First-principles data

* MnRuCoSi [No. 216]: MACE-MPA-0 (machine-learned potential) min. optical phonon freq. at Γ (imag. as negative) 214.6 cm⁻¹
* VPd5Cu4 [No. 123]: PBEsol min. optical phonon freq. at Γ (imag. as negative) 71.73 cm⁻¹
* Pt5NiGe4 [No. 38]: PBEsol min. optical phonon freq. at Γ (imag. as negative) 52.93 cm⁻¹
* TaAu5 [No. 12]: PET-MAD-S 1.6 (machine-learned potential) min. optical phonon freq. at Γ (imag. as negative) 21.57 cm⁻¹
* Nb3Se2 [No. 139]: LDA min. optical phonon freq. at Γ (imag. as negative) 61.23 cm⁻¹
* Pb3SSeTe [P21/m]: PET-MAD-S 1.6 (machine-learned potential) min. optical phonon freq. at Γ (imag. as negative) 19.99 cm⁻¹
* Rb2ZnGe [No. 63]: PBEsol min. optical phonon freq. at Γ (imag. as negative) 40.58 cm⁻¹
* Sr2GdO4 [No. 55]: PBEsol min. optical phonon freq. at Γ (imag. as negative) 80.11 cm⁻¹
* Fe3Pt2Ni [P4/mmm]: PBEsol min. optical phonon freq. at Γ (imag. as negative) 69.33 cm⁻¹
* ZrPd4Zn5 [P4/mmm]: MACE-MPA-0 (machine-learned potential) min. optical phonon freq. at Γ (imag. as negative) 53.54 cm⁻¹
* YAgS2 [P3m1]: PBEsol min. optical phonon freq. at Γ (imag. as negative) 66.15 cm⁻¹
* InMnF3 [No. 12]: PBEsol (remark: not the ground state; doubtful: it relaxed to a cell whose proportions differ from the given one's by over 8%) min. optical phonon freq. at Γ (imag. as negative) 18.35 cm⁻¹